First-principles data

CdSbO2Cl in P21/m, (110) surface, 13.2 Å film | r²SCAN+rVV10 | surface energy γ 0.58 J m⁻²
Zr2GaSeS3 in #12 | PET-OMat-S (machine-learned potential) | V/N 24.6 A^3/atom
Ca9Ag18Cd2Ga16 in #8, middle dopant pair | PBEsol (remark: doubtful) | pair interaction energy E_int (negative values indicate attraction) 0.027 eV
In2Sb4Se4Te5 in #8 | rVV10 | formation energy per atom -0.21 eV per atom
Pb5Sn2Se7 in C2/m, P substituting for Se (site 4 of 4), 1 in 14 | LDA | ΔE_sub 1.39 eV
Ba6Ni5O15 in #155, Ca atom occupying a Ba lattice site (8-fold site), sublattice concentration 1/6 | M06-SX | calculated largest energy gap near the Fermi level 3.030 eV | calculated HOMO-LUMO gap 3.030 eV | net magnetic moment of the simulation cell (spin only) 2 Bohr magnetons | maximum atom-resolved spin moment 1.733 Bohr magnetons
CsKMgPb in #11 | PET-MAD-S 1.6 (machine-learned potential) | bulk modulus K 11 GPa
PdAuIn4 in #123 | r2SCAN | electronic density of states near the Fermi level (within about 0.2 eV) 0.328 states/eV per atom
Tl3TeO3F3 in #146, Cd atom occupying a Tl lattice site (next to 3 F and 3 O), sublattice concentration 1/9 | HSE06 | ΔE_sub 0.14 eV
PtPdTe2Se2 in #14, P atom occupying a Se lattice site, sublattice concentration 1/8 | rVV10 (remark: doubtful) | ΔE_sub 0.20 eV
V3Mo5N8 in #164, neutral Mo-site vacancy (site 2 of 3), relative to the pure elements, supercell of 32 atoms | r²SCAN+SOC | formation enthalpy 1.04 eV
CaY2Ag6 in #191, (10-10) slab, film 14.0 angstroms in thickness | HSE06 (remark: doubtful: it includes the strain energy of another functional's geometry) | surface energy γ 0.97 J m⁻²